DFT results

β-tin Si (+4.5% uniaxial strain along [110]) was studied in PBE (remark: without LO-TO splitting), where its highest zone-center phonon frequency equals 301 cm-1. Experimentally, unstrained Si (Fd-3m) has a highest zone-centre phonon of 520 cm⁻¹ (Raman scattering).